Calculated properties

| crystal | symmetry | system | functional | remark | result |
|---|---|---|---|---|---|
| MnCoAl2 | P4/mmm | (110) surface, 7.9 Å film | r²SCAN | - | DOS near EF (about ±0.2 eV) 0.452 states/eV per atom; spin polarization ratio near the Fermi energy -38.99 %; maximum local spin moment 3.409 Bohr magnetons |
| S1 Ta1 Te1 | R3m, rhombohedral | two-dimensional crystal, N = 3 layers | r²SCAN | - | DOS near EF (about ±0.2 eV) 0.694 states/eV per atom |
| Hg1 Te1 | I-4m2, tetragonal | - | r2SCAN+rVV10 | - | DOS near EF (about ±0.2 eV) 0.369 states/eV per atom; average Fermi velocity 11.58 10⁵ m/s |
| Au(111) surface | - | 11.8 Å slab | PW91 | - | DOS near EF (about ±0.2 eV) 0.307 states/eV per atom |
| Au2 La1 Si2 | I4/mmm, tetragonal | - | r²SCAN | - | DOS near EF (about ±0.2 eV) 0.266 states/eV per atom |
| TiMo4 | I4/m | (110) surface, 15.0 Å film | DFT-LDA | - | DOS near EF (about ±0.2 eV) 0.781 states/eV per atom |
| Ga1 In1 P1 Sb1 | P3m1, trigonal | - | DFT-LDA | - | DOS near EF (about ±0.2 eV) 0.173 states/eV per atom; average Fermi velocity 3.609 10⁵ m/s |
| Co2AgCu4 | C2/m | (100) surface, 5.3 Å film | GGA-PBE | - | DOS near EF (about ±0.2 eV) 0.735 states/eV per atom; spin polarization ratio near the Fermi energy -51.04 %; maximum local spin moment 1.810 Bohr magnetons |
| FeB-type TiSi | Pnma | (001) surface, 7.4 Å film | RPBE | - | DOS near EF (about ±0.2 eV) 1.019 states/eV per atom |
| TiW | Cmmm | (100) surface, 7.8 Å film | r2SCAN+SOC | - | DOS near EF (about ±0.2 eV) 1.177 states/eV per atom |
| Co1 Rh1 | R-3m, rhombohedral | - | PBE+D2 | - | DOS near EF (about ±0.2 eV) 1.400 states/eV per atom; average Fermi velocity 3.640 10⁵ m/s; spin polarization ratio near the Fermi energy -27.48 %; maximum local spin moment 1.900 Bohr magnetons |
| N2 Nb1 Ta1 | P-3m1, trigonal | - | GGA-PBEsol | - | DOS near EF (about ±0.2 eV) 0.283 states/eV per atom; average Fermi velocity 4.448 10⁵ m/s |
| Pt3 Sc2 Si2(010) surface | Pbam, orthorhombic | 8.7 Å slab | GGA-PBE | - | DOS near EF (about ±0.2 eV) 0.481 states/eV per atom |
| Cs1 O4 Se1(001) surface | I41/amd, tetragonal | 3.6 Å slab | GGA-PBEsol | - | DOS near EF (about ±0.2 eV) 1.548 states/eV per atom |
| B1 Fe2(101) surface | I4/mcm, tetragonal | 6.4 Å slab | GGA-PBEsol | - | DOS near EF (about ±0.2 eV) 0.836 states/eV per atom; spin polarization ratio near the Fermi energy -34.75 %; maximum local spin moment 2.353 Bohr magnetons |
| Mo1 Ta1 W2(001) surface | C2/c, monoclinic | 4.5 Å slab | r2SCAN+rVV10 | - | DOS near EF (about ±0.2 eV) 1.102 states/eV per atom |
| Cd1 Li1 Sn1 | P63/mmc, hexagonal | - | GGA-PBEsol | - | DOS near EF (about ±0.2 eV) 0.380 states/eV per atom |
| NiAl | R-3m | (10-10) surface, 6.2 Å film | GGA-PBEsol | - | DOS near EF (about ±0.2 eV) 0.607 states/eV per atom |
| L21 ScCu2In | - | - | GGA-PBE | - | DOS near EF (about ±0.2 eV) 0.378 states/eV per atom; average Fermi velocity 6.023 10⁵ m/s |
| NiAs-type NiTe | P63/mmc | (10-10) surface, 10.3 Å film | GGA-PBEsol | - | DOS near EF (about ±0.2 eV) 0.587 states/eV per atom |
| Ni1 Pd1 Si1(110) surface | F-43m, cubic | 5.9 Å slab | GGA-PBE | - | DOS near EF (about ±0.2 eV) 0.332 states/eV per atom |
| C1 In2 O1 | P-6m2, hexagonal | - | DFT-LDA | - | DOS near EF (about ±0.2 eV) 0.130 states/eV per atom |
| Ni1 Pt1 Si2 | - | slab model of the (010) surface, approximately 12 Å thick, indexed in the ordered unit cell, with Ir on the outermost Pt sites | GGA-PBE | - | DOS near EF (about ±0.2 eV) 0.360 states/eV per atom |
| Al2 Rh1 Ru1(110) surface | P4/mmm, tetragonal | 4.2 Å slab | r²SCAN | - | DOS near EF (about ±0.2 eV) 0.774 states/eV per atom |
| As1 Ga3 Sb2 | P3m1, trigonal | - | GGA-PBE | doubtful | DOS near EF (about ±0.2 eV) 0.038 states/eV per atom |
| B4 Co1(010) surface | Pnnm, orthorhombic | 5.3 Å slab | GGA-PBE | - | DOS near EF (about ±0.2 eV) 0.319 states/eV per atom |
| Se3 Sn2 Te3 Zn2 | Cm, monoclinic | two-dimensional crystal, N = 2 layers | PBE+D3(BJ) | - | DOS near EF (about ±0.2 eV) 0.346 states/eV per atom |
| Sc1 Sn3 | P63/mmc, hexagonal | - | r²SCAN | - | DOS near EF (about ±0.2 eV) 0.590 states/eV per atom |
| Ag2 Hg1 Sr1(001) surface | Cmcm, orthorhombic | 7.5 Å slab | RPBE | - | DOS near EF (about ±0.2 eV) 0.530 states/eV per atom |
| Hf2TaC3 | I4/mmm | (001) surface, 20.6 Å film | GGA-PBE | - | DOS near EF (about ±0.2 eV) 0.203 states/eV per atom |
| C4 Ti1 W2 Zr1 | C2/m, monoclinic | - | GGA-PBE | - | DOS near EF (about ±0.2 eV) 0.318 states/eV per atom |
| 4Hb-TaSe2 | P63/mmc, hexagonal | two-dimensional crystal, 1 ML | DFT-LDA | - | DOS near EF (about ±0.2 eV) 0.621 states/eV per atom |